A Zn atom (bonded to 4 O; 1.94 Å from the defect) at an O vacancy (charge +2; the missing O was bonded to 2 In and 1 Zn; nearest metals Zn at 1.9 Å, In at 2.2 Å, In at 2.3 Å, In at 3.2 Å and In at 3.5 Å) in amorphous phase of In-Ga-Zn-O with 10:1:1 cation stoichiometry was studied in DFT (r2SCAN) (remark: such values missed their lab check; a learned potential made the glass), where its ⁶⁷Zn quadrupolar coupling constant C_Q equals -22.1 MHz and its ηQ equals 0.39.

Within HISS, a single arsenic vacancy near the interface of fully strained In₀.₅Ga₀.₅P on (001)-oriented GaAs (distance from interface 1 into GaAs = 7.7 Å, 4 bonds to Ga) (remark: one site in one model; a metastable level in HSE06; the same calculation in HSE06 missed its lab check) is found to have a +3/+2 CTL relative to the GaAs VBM of 0.27 eV, a +2/+1 CTL relative to the GaAs VBM of 0.07 eV, a +1/0 CTL relative to the GaAs VBM of 1.00 eV and a 0/-1 CTL relative to the GaAs VBM of 0.94 eV.

a single He atom inserted into amorphous Ti₃₇Al₂₇C₃₆ (ensemble average over cells, no zero-point contribution) was studied in PBEsol on rescaled r2SCAN geometries (remark: not checked against measurements; a site's energy may be too low, if the glass itself settled; a cell of the glass isn't fully settled; a most stable site has a host atom moved to another place, and a lower one may have been missed; a learned potential made the glass), where its ΔE_sol,min per atom (He gas reference) equals 1.37 eV.

Within DFT (r2SCAN), Fe substituting for Y (Fe_Y) in cubic Y₂O₃ (Y sublattice position coordinated by 6 O atoms, mean separation 2.28 Å, total spin magnetization 3 μB (charge state +2), 4 μB (charge state +1)) is found to have a mass-weighted structural difference ΔQ = (Σ mi ΔR_i²)^½ between charge states +2 and +1 of 2.51 amu^½ Å and a ΔR_max between charge states +2 and +1 of 0.33 Å.

the reaction ZrI₄* + AlH₂* → AlH₂I* + ZrI₃* on Al-terminated D023-ZrAl₃(110) was studied in r2SCAN+rVV10//rev-vdW-DF2 (remark: this method puts whole depositions too far uphill), where its surface reaction energy ΔE, each adsorbate in its own cell equals 0.01 eV.

Vac_Ag-mediated Mg_Ag diffusion in Ag (path: the lowest for long-range travel) was studied in DFT (r2SCAN), where its diffusion barrier equals 0.59 eV.

An O atom (neighbours Ga at 1.82 Å (which has 4 O), Ga at 1.84 Å (4 O), Zn at 1.97 Å (3 O); 2.66 Å from the defect) at an O vacancy (charge 0; the missing O was bonded to 2 Ga and 2 Zn; nearest metals Ga at 1.2 Å, Zn at 1.8 Å, Zn at 1.9 Å, Ga at 2.6 Å and Ga at 2.9 Å) in low-density amorphous InGaZnO₄ (5.53 g/cm³) was studied in LAK with a full core hole on r2SCAN geometries (remark: such values missed their lab check; a learned potential made the glass), where its shift in the O K-edge absorption threshold with respect to the same atom without the defect equals 0.05 eV and its ΔE_centroid (O K-edge XAS, relative to the same atom without the defect) equals -0.13 eV.

Within ωB97X-D3(BJ), the gas-phase oxidative addition Ru(CH2CHCH2)2 + CH3CH2I → Ru(CH2CHCH2)2(C2H5)I (remark: the path may end in a higher isomer of the product) is found to have a Hirshfeld partial charge on Ru in the reaction product of 0.40 e.